the aqueous reaction H2O + GeHF(SiH3)2 → GeHF(OH)(SiH3) + SiH4, undissociated molecules at 1 mol/L in pure water, no explicit solvent; PBE0-D3(BJ)/SMD//B3LYP-D4 (remark: checked against only a few measurements); Gibbs free energy of reaction at 25 °C: -19.5 kJ mol⁻¹
gaseous PdOBr⁻, triplet, anion of: bromooxopalladium; ωB97M-V//ωB97X-D3(BJ) (remark: the singlet is spin-contaminated, so the true gap is probably about twice this); S–T gap E_singlet − E_triplet (without ZPVE): 0.29 eV
the reaction CHC* → C2* + H* on Ru(0001); r2SCAN+rVV10//rev-vdW-DF2 (remark: not checked against measurements); reaction energy with each species adsorbed separately: 0.42 eV
the gas-phase reaction Si(OiPr)4 → SiH(OiPr)3 + Me2CO; r2SCAN-D4//PBE0-D3(BJ) (remark: not checked against measurements); ΔH‡ (298 K), one step: 274.6 kJ mol⁻¹
fragmentation of gaseous TiF3(NH2) into TiF3 and NH2⁻ upon electron capture; r2SCAN-D4//ωB97X-D3(BJ) (remark: not checked against measurements); thermochemical threshold Eth(0 K): 3.13 eV
SiO2 (amorphous, dried, strained and exposed Si, free OH: 1.4/nm²), C atom (in C3H6O; bonded to 3 H and C; 0.3 Å above the adsorbate-free surface's top heavy atom) of reacted acetone (inserted into a surface Si-O bond), adsorbate coverage of 0.69 per nm²; PBEsol ΔSCF on r2SCAN+rVV10 geometries (remark: not checked against measurements; one small patch, and a learned potential made the glass; the surface is metastable, as it has a lower form; other products may be lower); core-level C 1s binding-energy shift (relative to C bonded to 3 H and C in gaseous acetone): -0.99 eV
(001) interface with fcc Cu below and fcc Rh above, bottom-to-top order, 10:9 surface-cell match, maximum strain 0.4%, 18° twist between close-packed rows of successive crystals; RPBE (remark: the same calculation in r2SCAN missed its lab check; an idealized interface); Wad of the Cu/Rh interface with Cu below: 2.52 J m⁻²
S on the Ni site at the (111) twin boundary in MnP-type NiSi, boundary loaded with 2.63 solute atoms per nm²; PBEsol + Landauer transport (remark: the same calculation in r2SCAN missed its lab check on pure metals' clean boundaries; may not be converged); ΔγGB (specific resistance change from the clean GB): 0.28 fΩ m²; AR: 1.75 fΩ m²; mean electron reflectance: 52.0 %; Landauer–Büttiker conductance per unit area: 0.2977 ×10¹⁵ S/m²
the gas-phase dissociation SiHFBr2⁻ → SiFBr2⁻ + H; ωB97M-V//ωB97X-D3(BJ) (remark: not checked against measurements); ΔE of dissociation at 0 K: 1.49 eV
4H-SiC [P63mc], In on C's site, 4H polytype, hexagonal (h) C site, charge +2, 3 unpaired electrons, no free-carrier scattering, 1e20 defects/cm³; HSE06 (partly with r2SCAN force constants) + T-matrix and Boltzmann transport (remark: the same calculation in r2SCAN missed its lab check on dopants that give free carriers; leaves out scattering by the defect's spin or reorientation; from a small supercell, whose images affect the defect strongly); mean phonon-defect scattering rate τ⁻¹ at 2 THz from the mass perturbation VM alone: 1.2 ns⁻¹; mean phonon-defect scattering rate τ⁻¹ at 3 THz from the mass perturbation VM alone: 9.6 ns⁻¹; mean phonon-defect scattering rate τ⁻¹ at 4 THz from the mass perturbation VM alone: 66 ns⁻¹; mean phonon-defect scattering rate τ⁻¹ at 6 THz from the mass perturbation VM alone: 320 ns⁻¹; mean phonon-defect scattering rate τ⁻¹ at 8 THz from the mass perturbation VM alone: 81 ns⁻¹; mean phonon-defect scattering rate τ⁻¹ at 12 THz from the mass perturbation VM alone: 74 ns⁻¹
clean RuAl(110), I atom (bonded to 2 Ru of the surface) of reacted HI (split into I (on Ru) and H (on Ru)), adsorbate coverage of 1.00 per nm²; PBEsol ΔSCF on r2SCAN+rVV10 geometries (remark: its lab check passed, but had no case like this; other products may be lower); I 3d5/2 BE (vs. EF, one-point calibration to experiment): 619.57 eV
Pca21 Hf0.5Zr0.5O2(001) capacitor with SrO-terminated SrVO3(001) electrodes under short-circuit boundary conditions, 8 cation planes thick, ordered alloy, cubic perovskite SrVO3 strained to fit the film, abrupt single-domain model, polarization counted from cubic fluorite; r2SCAN+rVV10 (remark: not checked against measurements; the electrode is strained by up to 6.8%); out-of-plane polarization change ΔPz from cubic fluorite to the film-center structure at zero field: 61.8 μC/cm2; out-of-plane strain at the film center relative to bulk with the same in-plane lattice parameters: -0.5 %